Simulation summary

hydrogen-terminated Al0.25Ga0.75N(0001) surface, reaction Mg(C5H5)2(g) + H* → MgC5H5* + C5H6(g) (exchange with a surface group; the molecule's C atom bonds to the surface group's H atom, and the rest of the molecule stays on the surface) at a surface Ga atom, three-quarters of the surface atoms H-terminated, A = 1.04 nm² per cell; ωB97M-V//r²SCAN+rVV10 (remark: not checked against measurements; a higher saddle may lie on the way; a lower path may exist; crowded by its periodic images; one random arrangement of the alloy; other bonds change too); barrier height with respect to the start of the path: 1.35 eV; E_TS − E(separated reactants): 0.12 eV; E_b,rev referenced to the adsorbed products: 0.41 eV
low-density a-InGaZnO4 model with ρ = 4.75 g·cm⁻³, O atom (bonded to 1 In and 3 Zn; 3.38 Å from the defect) at an O vacancy holding one H (charge +1; as H on metal; the missing O was bonded to 3 In; nearest metals In at 1.9 Å, In at 2.1 Å, In at 2.1 Å, Zn at 3.2 Å and Zn at 3.4 Å); HSE06 on r²SCAN geometries (remark: such values missed their lab check; a learned potential made the glass); oxygen-17 quadrupolar coupling C_Q: -1.13 MHz
pair of neutral As and Zr atoms in vacuum, lowest-energy electronic solution found, head-on encounter, energy as E_CM; scalar-relativistic Hartree-Fock (remark: not checked against measurements); classical turning point at 1 eV: 2.043 Å; classical turning point at 3 eV: 1.906 Å; classical turning point at 10 eV: 1.679 Å; classical turning point at 30 eV: 1.421 Å; classical turning point at 100 eV: 1.122 Å; classical turning point at 300 eV: 0.857 Å
adsorbate-free Si(100) with buckled Si-Si dimers in a p(2×2) arrangement, surface Si atom (bonded to 3 Si, and to Si of the adsorbate; 0.3 Å below the adsorbate-free surface's top heavy atom) beside reacted SiMe2Cl2 (split into C2H6ClSi (on Si) and Cl (on Si)), adsorption density 0.85 nm⁻²; HSE06 ΔSCF on r²SCAN+rVV10 geometries (remark: its lab check passed, but had no case like this; other products may be lower); Si 2p3/2 binding energy (referenced to the vacuum level of the adsorbate-free surface, calibrated to one measured line): 104.39 eV; binding energy offset of the silicon 2p3/2 photoemission peak from the substrate's own peak: 0.09 eV